Task: estimate the DFT-r2SCAN result for Li$_2$Mn$_3$O$_7$ (P$\bar{1}$, #2).
Answer: magnetic moment 0.00 Bohr magnetons per atom

Task: estimate the DFT-r2SCAN result for CoPt7 (Fm-3m).
Answer: calculated band gap E$_g$ 0.00 eV